rev-vdW-DF2 run on Mo(CO)3 on Mo(111) finished: Bader net charge Q_ads = -0.69 e, change in work function due to adsorption of one adsorbate per 1.2 nm² = 0.80 eV, highest adsorbate normal-mode frequency (harmonic approximation) = 1850 cm⁻¹
DD-r2SCAN run on indium gallium zinc oxide (P2/m), vacant O site (Va_O), cation-ordered structure, O site coordinated by 3 In + 1 Zn, average distance 2.12 Å, total magnetic moment 0 μB for q = +2 and 1 μB for q = +1, metastable configuration for q = +2 (remark: one charge is never the lowest (negative U); from an extrapolated curve; such values missed their lab check) finished: structural relaxation energy of the q = +1 state from the atomic positions of the q = +2 state = 0.90 eV, Huang–Rhys factor in charge state +1, starting from the geometry of charge state +2 = 37
transition-state theory on rev-vdW-DF2//r2SCAN+rVV10 run on bare Ru(0001) surface, reaction SiH2(NEt2)2 → SiH(NEt2)2* + H* (SiH2(NEt2)2 = bis(diethylamino)silane) at a full inhibitor layer of aniline (bound by aniline → C6H6N* + ½ H2; 1.9 per nm²), lateral cell area 1.57 nm², under 10 Pa of gas (remark: not checked against measurements; assumes that the H is carried off; with estimated vibrations) finished: log10(net TOF / s⁻¹) at 150 °C, without competing reactions = 4.3, log10(net TOF / s⁻¹) at 250 °C, without competing reactions = 4.2, log10(net TOF / s⁻¹) at 350 °C, without competing reactions = 4.2
DFT (PBEsol) run on hydroxylated monoclinic HfO2(-111), with 2.3 terminal OH and 2.3 bridging OH per nm², band of the O-H stretch of OH bonded to Hf (one mode per cell) at the reacting site after the step (O)2HfCl2* + H2O → (O)2HfCl(OH)* + HCl (earlier: HfCl4 binds at O-H and loses Cl as HCl, then the grafted group loses Cl as HCl to another O-H), 1.3 nm² cell (remark: such values missed their lab check in r2SCAN+rVV10; the product may have lower forms) finished: harmonic vibrational frequency = 3703 cm⁻¹
r2SCAN+rVV10 run on pristine W(110), surface W atom (bonded to 10 W, and to O of the adsorbate; 0.1 Å above the adsorbate-free surface's top heavy atom) beside intact adsorbed BuOH, adsorbate coverage of 0.88 per nm² finished: minimum bond distance r_min(W–W) = 2.75 Å, max. W-W bond distance = 3.19 Å, bond length between surface W and adsorbate O = 2.20 Å
RPBE//rev-vdW-DF2 run on surface reaction CHNH* → CH* + NH* on the Si termination of TiSi(210) indexed with b < c < a (remark: not checked against measurements) finished: ΔE_r (each adsorbed species calculated separately) = -0.75 eV
RPBE run on MnP-type NiSi (Pnma), Mn on Ni's site next to a vacancy of Ni, in the lowest form on its migration path (remark: a rival form or path lies close; not checked against measurements) finished: relaxation volume ΔV_rel = -3.5 Å^3
r2SCAN+rVV10 run on unsupported 5-cation-layer ZrO2 (111) slab cleaved from the monoclinic P21/c phase, HCl coverage of 1 per 49 Å² on each side (remark: not checked against measurements) finished: surface stress f along the 7.33 Å cell axis (f > 0 for tension) = 3.96 N/m, in-plane surface stress normal to the 7.33 Å lattice vector (positive = tensile) = 0.77 N/m, abs. shear surface stress (along the 7.33 Å cell axis) = 0.96 N/m
r2SCAN+rVV10 run on F-terminated α-quartz SiO2(0001) (9.7 F/nm²), etch step (*O)SiF3 + CF2(g) → SiF3-CF2-*O (CF2 inserting into the Si-O back bond; once the site has reacted with 1 HF), simulation box with 1.44 nm² in-plane area (remark: charges from the smooth valence density) finished: transition-state Bader charge q of the reacting oxygen atom = -1.40 e, transition-state Bader charge q of the reacting silicon atom = 3.24 e, transition-state Bader charge q of the reacting carbon atom = 1.16 e
HSE06 hybrid DFT run on 2H-tungsten(IV) selenide, substitutional Ag on the W site (Ag_W) finished: closest silver–selenium distance, charge state +1 = 2.60 Å, Ag off-site displacement, q = +1 = 0.29 Å, closest silver–selenium distance, charge state 0 = 2.55 Å, Ag off-site displacement, q = 0 = 0.45 Å, closest silver–selenium distance, charge state -1 = 2.59 Å, Ag off-site displacement, q = -1 = 0.40 Å
HSE06 hybrid DFT run on β-trisilicon tetranitride, substitutional Ir on the Si site (Ir_Si), total magnetic moment 1 μB for q = -4 and 0 μB for q = -5 (remark: an unsure charge correction; such values missed their lab check) finished: structural relaxation energy of the q = -4 state from the atomic positions of the q = -5 state = 0.76 eV, Huang–Rhys factor in charge state -4, starting from the geometry of charge state -5 = 17, accepting-mode phonon energy ħΩ for charge state -4, along the -4/-5 configuration coordinate = 37 meV, structural relaxation energy of the q = -5 state from the atomic positions of the q = -4 state = 0.79 eV, Huang–Rhys factor in charge state -5, starting from the geometry of charge state -4 = 17, accepting-mode phonon energy ħΩ for charge state -5, along the -4/-5 configuration coordinate = 38 meV
r2SCAN-D4//ωB97X-D3(BJ) run on gas-phase oxygen transfer Ru(tmm)(CO)2 + N2O → RuO(tmm)(CO)2 + N2, tmm: trimethylenemethane (remark: the same calculation in ωB97M-V missed its lab check on activation energies) finished: ΔH‡ (298 K, triplet path, vs. separated reactants) = 160.1 kJ mol⁻¹
RPBE//rev-vdW-DF2 run on Al–Cl bond cleavage in Al(CH3CH(CH2)CH3)Cl* to give Al(CH3CH(CH2)CH3)* and Cl* on Al-terminated Al3Ta(110) (remark: this method puts whole depositions too far uphill) finished: ΔE_r (each adsorbed species calculated separately) = 0.37 eV
r2SCAN meta-GGA run on asymmetric 29° grain boundary (3 -1 0)/(-1 1 0) in δ-Ni2Si (remark: may depend on the cell's size) finished: area-normalised excess volume = 0.29 Å, shortest Si–Si interatomic distance = 2.51 Å, minimum Si-Ni distance = 2.18 Å, shortest Ni–Ni interatomic distance = 2.39 Å
ωB97M-V/C-PCM//B3LYP-D4 run on silicon nitride Si-N hydrolysis (aqueous, H2PO4⁻-assisted, cluster model Si(OH)3-NHSiH3), 1 M etchant, 3 more waters treated explicitly, associative channel (remark: this method missed its lab check) finished: Gibbs free energy of the reactant complex relative to the separated reactants at 25 °C = 0.3 kJ mol⁻¹, ΔG_TS1 relative to the sum of the isolated reactants (Si–O bond making, T = 25 °C) = 55.5 kJ mol⁻¹, relative Gibbs energy of intermediate 1 (adduct, 25 °C, separated reactants = 0) = 44.8 kJ mol⁻¹, Gibbs free energy change from the separated reactants to the second intermediate, an adduct, at 25 °C = 23.6 kJ mol⁻¹, Gibbs free energy change from the isolated reactants to transition state 3 (silicon–nitrogen bond scission) at 25 °C = 28.3 kJ mol⁻¹, Gibbs energy ΔG of the post-reactive complex relative to the reactants at infinite separation (25 °C) = -20.4 kJ mol⁻¹
ωB97X-D3(BJ) run on gaseous Ca(allyl)2⁻, doublet, anion of: bis(allyl)calcium finished: zero-point vibrational energy = 3.699 eV